HfSe [P63/mmc] by HSE06 hybrid DFT -> DOS within ~0.2 eV of EF 0.183 states/eV per atom
MnFe3Si4 [R3] by DFT (PBEsol) -> DOS within ~0.2 eV of EF 0.768 states/eV per atom, spin polarization P close to the Fermi level -21.46 %, largest local spin magnetic moment μ_spin 0.496 Bohr magnetons